process RuClBr3(g) + e⁻ → RuBr3(g) + Cl⁺(g) + 2e⁻ by PBE0-D3(BJ)//ωB97X-D3(BJ) (remark: not checked against measurements) → 0 K thermochemical threshold energy 15.50 eV
gas-phase DI channel e⁻ + SCl3 → 2e⁻ + SCl2⁺ + Cl by r2SCAN-D4//ωB97X-D3(BJ) (remark: not checked against measurements) → 0 K thermochemical threshold energy 10.36 eV
gas-phase dissociative ionization e⁻ + GaHEt2 → GaHEt⁺ + C2H5 + 2 e⁻ by CCSD(T)//ωB97X-D3(BJ) (remark: not checked against measurements) → 0 K thermochemical threshold energy 9.39 eV
reaction CHFBr(g) + e⁻ → CHF(g) + Br⁻(g) by CCSD(T)//ωB97X-D3(BJ) (remark: not checked against measurements) → 0 K thermochemical threshold energy -0.59 eV
gas-phase dissociative ionization e⁻ + InMe2(NMe3) → InMe(NMe3) + CH3⁺ + 2 e⁻ by B2GP-PLYP-D3(BJ)//ωB97X-D3(BJ) (remark: not checked against measurements) → 0 K thermochemical threshold energy 10.97 eV
gas-phase DEA channel MgF(NH2) + e⁻ → MgF⁻ + NH2 by B2GP-PLYP-D3(BJ)//ωB97X-D3(BJ) (remark: not checked against measurements) → 0 K thermochemical threshold energy 2.21 eV
gas-phase dissociative ionization e⁻ + AlCl(OSiMe3) → Al(OSiMe3)⁺ + Cl + 2 e⁻ by CCSD(T)//ωB97X-D3(BJ) (remark: not checked against measurements) → 0 K thermochemical threshold energy 11.54 eV
gas-phase DI channel e⁻ + WCl2Br2 → 2e⁻ + WCl2Br⁺ + Br by CCSD(T)//ωB97X-D3(BJ) (remark: not checked against measurements; a ground state's spin is unsure) → 0 K thermochemical threshold energy 11.30 eV
the gas-phase ion-pair formation e⁻ + SnH(NH2) → Sn(NH2)⁺ + H⁻ + e⁻ by r2SCAN-D4//ωB97X-D3(BJ) (remark: not checked against measurements) → 0 K thermochemical threshold energy 8.66 eV
gas-phase dissociative ionization e⁻ + Ga(acac) → Ga + acac⁺ (rearranged) + 2 e⁻, acac: acetylacetonato by ωB97M-V//ωB97X-D3(BJ) (remark: not checked against measurements) → 0 K thermochemical threshold energy 12.57 eV
gas-phase dissociative electron attachment e⁻ + MoO2(NMe2)2 → MoO(NMe2)2⁻ + O by ωB97M-V//ωB97X-D3(BJ) (remark: not checked against measurements) → 0 K thermochemical threshold energy 5.74 eV
the gas-phase dissociative ionization e⁻ + MeCH=NH → CH3CHN⁺ (rearranged) + H + 2 e⁻, parent molecule: ethanimine by ωB97M-V//ωB97X-D3(BJ) → 0 K thermochemical threshold energy 10.20 eV